Crystal, Space group, Case, Functional, Result
orthorhombic Cd₃Tl₂Se₄, Pnma, -, r²SCAN+rVV10, bulk modulus 32 GPa
Y3AuO6, P-1, no spin, r2SCAN, formation energy -3.00 eV per atom